{"compound": "bare (110) face of molybdenum", "system": "reaction MoCl5 → MoCl4* + Cl* at a full inhibitor layer of 2,2,6,6-tetramethyl-3,5-heptanedione (enol) (bound by Hthd → C11H19O2* + ½ H2; 1.3 per nm²), 1.54 nm² cell, gas at 10 Pa", "method": "transition-state theory on r²SCAN+rVV10", "remark": "not checked against measurements; an upper limit; other bonds change too; with estimated vibrations", "log10 of the net turnover frequency in s⁻¹ at 250 °C, neglecting competing reactions": 4.1, "log10 of the net turnover frequency in s⁻¹ at 400 °C, neglecting competing reactions": 4.1, "log10 of the net turnover frequency in s⁻¹ at 550 °C, neglecting competing reactions": 4.0}
{"compound": "amorphous HfO2 film surface with an areal OH density of 6.7/nm²", "system": "reaction Hf(NMe2)4 → HfC8H24N4(H)* (in which the surface's O-H bond parts, with what it took from the surface in brackets; Hf(NMe2)4 = tetrakis(dimethylamido)hafnium) at a full inhibitor layer of trimethoxy(propyl)silane (bound by Si(nPr)(OMe)3 + H* → SiC5H13O2* + CH4O; 2.5 per nm²), less one molecule per cell,, 1.19 nm² cell, gas at 10 Pa", "method": "transition-state theory on ωB97M-V//r²SCAN+rVV10", "remark": "not checked against measurements; one patch of a glass that a learned potential made; the product can fall back, so it assumes a further step that takes 1 s; with estimated vibrations", "log10 of the net turnover frequency in s⁻¹ at 150 °C, neglecting competing reactions": -9.3, "log10 of the net turnover frequency in s⁻¹ at 250 °C, neglecting competing reactions": -11.5, "log10 of the net turnover frequency in s⁻¹ at 350 °C, neglecting competing reactions": -13.0}
{"compound": "amorphous SiO2 film surface with an areal OH density of 4.1/nm²", "system": "reaction O-H* + HfCp2Me2 → O-Hf(C5H5)2Me* + CH4 (HfCp2Me2 = bis(cyclopentadienyl)dimethylhafnium), 1.45 nm² cell, gas at 10 Pa", "method": "transition-state theory on rev-vdW-DF2//r²SCAN+rVV10", "remark": "this method missed its lab check on sticking probabilities; a lower path may exist; one patch of a glass that a learned potential made; the slab has a lower form", "log10 of the net turnover frequency in s⁻¹ at 150 °C, neglecting competing reactions": 4.1, "log10 of the net turnover frequency in s⁻¹ at 250 °C, neglecting competing reactions": 4.0, "log10 of the net turnover frequency in s⁻¹ at 350 °C, neglecting competing reactions": 3.7, "log10 of the net turnover frequency in s⁻¹ at 450 °C, neglecting competing reactions": 3.1}
{"compound": "amorphous Al2O3 film surface with an areal OH density of 7.2/nm²", "system": "reaction O-H* + MoOCl4 → O-MoOCl3* + HCl at a full inhibitor layer of bis(dimethylamino)dimethylsilane (bound by SiMe2(NMe2)2 + H* → SiC4H12N* + C2H7N; 1.8 per nm²), 1.11 nm² cell, gas at 10 Pa", "method": "transition-state theory on optB88-vdW//r²SCAN+rVV10", "remark": "not checked against measurements; from a constrained structure, not a true saddle; one patch of a glass that a learned potential made; the products lie above the transition state; the slab has a lower form; with estimated vibrations", "log10 of the net turnover frequency in s⁻¹ at 250 °C, neglecting competing reactions": 4.2, "log10 of the net turnover frequency in s⁻¹ at 400 °C, neglecting competing reactions": 4.0, "log10 of the net turnover frequency in s⁻¹ at 550 °C, neglecting competing reactions": 3.8}
{"compound": "bare (0001) face of ruthenium", "system": "reaction Ru(EtCp)2 → C14H17Ru* + H* (by C-H scission; Ru(EtCp)2 = bis(ethylcyclopentadienyl)ruthenium) at a full inhibitor layer of 1,3-dimethylimidazol-2-ylidene (bound by IMe → C5H7N2* + ½ H2; 3.8 per nm²), less one molecule per cell,, 1.57 nm² cell, gas at 10 Pa", "method": "transition-state theory on rev-vdW-DF2//r²SCAN+rVV10", "remark": "not checked against measurements; assumes that the H is carried off; with estimated vibrations", "log10 of the net turnover frequency in s⁻¹ at 150 °C, neglecting competing reactions": -2.9, "log10 of the net turnover frequency in s⁻¹ at 250 °C, neglecting competing reactions": -2.7, "log10 of the net turnover frequency in s⁻¹ at 350 °C, neglecting competing reactions": -2.5}
{"compound": "bare (111) face of copper", "system": "reaction HfCp(NMe2)3 → Hf(C5H5)(NMe2)2* + NMe2* (HfCp(NMe2)3 = (cyclopentadienyl)tris(dimethylamido)hafnium), 0.88 nm² cell, gas at 10 Pa", "method": "transition-state theory on rev-vdW-DF2//r²SCAN+rVV10", "remark": "this method missed its lab check on sticking probabilities; crowded by its periodic images; the product can fall back, so it assumes a further step that takes 1 s", "log10 of the net turnover frequency in s⁻¹ at 150 °C, neglecting competing reactions": -8.7, "log10 of the net turnover frequency in s⁻¹ at 250 °C, neglecting competing reactions": -10.3, "log10 of the net turnover frequency in s⁻¹ at 350 °C, neglecting competing reactions": -11.4, "log10 of the net turnover frequency in s⁻¹ at 450 °C, neglecting competing reactions": -12.2}
{"compound": "a-Si3N4 with 4.3 NH2/nm² and 4.3 NH/nm²", "system": "reaction N-H* + SiPh(OMe)3 → N-SiPh(OMe)2* + MeOH (SiPh(OMe)3 = trimethoxy(phenyl)silane), 1.16 nm² cell, gas at 10 Pa", "method": "transition-state theory on r²SCAN+rVV10", "remark": "this method missed its lab check on sticking probabilities; its edge-sharing tetrahedra may be unusually reactive; one patch of a glass that a learned potential made; the adsorbed and transition states count from slightly different forms of the surface; the slab has a lower form", "log10 of the net turnover frequency in s⁻¹ at 150 °C, neglecting competing reactions": -7.1, "log10 of the net turnover frequency in s⁻¹ at 250 °C, neglecting competing reactions": -6.5, "log10 of the net turnover frequency in s⁻¹ at 350 °C, neglecting competing reactions": -6.0, "log10 of the net turnover frequency in s⁻¹ at 450 °C, neglecting competing reactions": -5.7}
{"compound": "bare (111) face of platinum", "system": "reaction HfCl4 → HfCl3* + Cl*, 1.07 nm² cell, gas at 10 Pa", "method": "transition-state theory on optB88-vdW//r²SCAN+rVV10", "remark": "r2SCAN+rVV10 missed its lab check on sticking probabilities; its electronic state is in doubt; the product can fall back, so it assumes a further step that takes 1 s", "log10 of the net turnover frequency in s⁻¹ at 150 °C, neglecting competing reactions": 0.3, "log10 of the net turnover frequency in s⁻¹ at 250 °C, neglecting competing reactions": 0.4, "log10 of the net turnover frequency in s⁻¹ at 350 °C, neglecting competing reactions": -1.1, "log10 of the net turnover frequency in s⁻¹ at 450 °C, neglecting competing reactions": -2.6}
{"compound": "bare (110) face of tungsten", "system": "reaction [C5H14NSi]* + HfCp2Me2 → Me* + [C5H14NSi]Hf(C5H5)2Me* (HfCp2Me2 = bis(cyclopentadienyl)dimethylhafnium) at a full inhibitor layer of (dimethylamino)trimethylsilane (bound by SiMe3(NMe2) → SiC5H14N* + ½ H2; 2.0 per nm²), 1.48 nm² cell, gas at 10 Pa", "method": "transition-state theory on optB88-vdW//r²SCAN+rVV10", "remark": "not checked against measurements; from a constrained structure, not a true saddle; other bonds change too; the product can fall back, so it assumes a further step that takes 1 s; with estimated vibrations", "log10 of the net turnover frequency in s⁻¹ at 150 °C, neglecting competing reactions": -17.7, "log10 of the net turnover frequency in s⁻¹ at 250 °C, neglecting competing reactions": -15.1, "log10 of the net turnover frequency in s⁻¹ at 350 °C, neglecting competing reactions": -14.5}
{"compound": "TiN(111) surface with 1 ML of F at the lattice positions of the next N layer", "system": "reaction F* + BuSH → SBu* + HF (BuSH = butanethiol), 0.93 nm² cell, gas at 10 Pa", "method": "transition-state theory on r²SCAN+rVV10", "remark": "this method missed its lab check on sticking probabilities", "log10 of the net turnover frequency in s⁻¹ at 150 °C, neglecting competing reactions": -14.1, "log10 of the net turnover frequency in s⁻¹ at 250 °C, neglecting competing reactions": -11.7, "log10 of the net turnover frequency in s⁻¹ at 350 °C, neglecting competing reactions": -10.1, "log10 of the net turnover frequency in s⁻¹ at 450 °C, neglecting competing reactions": -8.8}
{"compound": "hydroxylated monoclinic ZrO2(-111) with 4.5 bridging OH nm⁻²", "system": "reaction O-H* + Ru(tmm)(CO)3 → O-Ru(CO)3(tmm·H)* (Ru(tmm)(CO)3 = tricarbonyl(trimethylenemethane)ruthenium) at a full inhibitor layer of (dimethylamino)trimethylsilane (bound by SiMe3(NMe2) + H* → SiC3H9* + C2H7N; 3.0 per nm²), 1.33 nm² cell, gas at 10 Pa", "method": "transition-state theory on rev-vdW-DF2//r²SCAN+rVV10", "remark": "not checked against measurements; from a constrained structure, not a true saddle; the final products' energy is unknown; with estimated vibrations", "log10 of the net turnover frequency in s⁻¹ at 150 °C, neglecting competing reactions": -48.1, "log10 of the net turnover frequency in s⁻¹ at 250 °C, neglecting competing reactions": -39.0, "log10 of the net turnover frequency in s⁻¹ at 350 °C, neglecting competing reactions": -32.8}
{"compound": "bare C54-TiSi2(001)", "system": "reaction [C4H9O3P]H* + HfCl4 → [C4H9O3P]HfCl3* + HCl at a full inhibitor layer of butylphosphonic acid (bound by BuPO3H2 → PC4H10O3* + H*; 3.8 per nm²), 1.57 nm² cell, gas at 10 Pa", "method": "transition-state theory on rev-vdW-DF2//r²SCAN+rVV10", "remark": "not checked against measurements; a chelated product may be lower; the slab has a lower form; with estimated vibrations", "log10 of the net turnover frequency in s⁻¹ at 150 °C, neglecting competing reactions": 3.9, "log10 of the net turnover frequency in s⁻¹ at 250 °C, neglecting competing reactions": 3.3, "log10 of the net turnover frequency in s⁻¹ at 350 °C, neglecting competing reactions": 2.7}
{"compound": "Si(100)-(2×1) with H-Si-Si-H surface dimers (one H per dimer atom)", "system": "reaction Si-H* + HfI4 → Si-HfI3* + HI, 1.18 nm² cell, gas at 10 Pa", "method": "transition-state theory on r²SCAN+rVV10", "remark": "this method missed its lab check on sticking probabilities; with estimated vibrations", "log10 of the net turnover frequency in s⁻¹ at 150 °C, neglecting competing reactions": -17.3, "log10 of the net turnover frequency in s⁻¹ at 250 °C, neglecting competing reactions": -14.3, "log10 of the net turnover frequency in s⁻¹ at 350 °C, neglecting competing reactions": -12.3, "log10 of the net turnover frequency in s⁻¹ at 450 °C, neglecting competing reactions": -10.7}
{"compound": "amorphous TiO2 film surface with an areal OH density of 4.1/nm²", "system": "reaction O-H* + TiCl4 → O-TiCl3* + HCl at a full inhibitor layer of bis(dimethylamino)dimethylsilane (bound by SiMe2(NMe2)2 + H* → SiC4H12N* + C2H7N; 2.0 per nm²), 1.46 nm² cell, gas at 10 Pa", "method": "transition-state theory on HSE06-D3(BJ)//r²SCAN+rVV10", "remark": "not checked against measurements; from a constrained structure, not a true saddle; one patch of a glass that a learned potential made; the products lie above the transition state; with estimated vibrations", "log10 of the net turnover frequency in s⁻¹ at 150 °C, neglecting competing reactions": -0.3, "log10 of the net turnover frequency in s⁻¹ at 250 °C, neglecting competing reactions": 0.2, "log10 of the net turnover frequency in s⁻¹ at 350 °C, neglecting competing reactions": 0.6}
{"compound": "w-CoO(0001) with a bridging OH density of 5.7 × 10¹⁴ cm⁻² (Co native oxide model)", "system": "reaction Ru(tmm)(CO)3 → C7H5O3Ru* + H* (by C-H scission, and then H2O leaves to the gas, taking the surface's OH with it; Ru(tmm)(CO)3 = tricarbonyl(trimethylenemethane)ruthenium), 1.40 nm² cell, gas at 10 Pa", "method": "transition-state theory on optB88-vdW//r²SCAN+rVV10", "remark": "r2SCAN+rVV10 missed its lab check on sticking probabilities; a lower path may exist; an upper limit; this method nearly closes the oxide's gap; with estimated vibrations", "log10 of the net turnover frequency in s⁻¹ at 150 °C, neglecting competing reactions": -6.8, "log10 of the net turnover frequency in s⁻¹ at 250 °C, neglecting competing reactions": -4.9, "log10 of the net turnover frequency in s⁻¹ at 350 °C, neglecting competing reactions": -3.7, "log10 of the net turnover frequency in s⁻¹ at 450 °C, neglecting competing reactions": -2.8}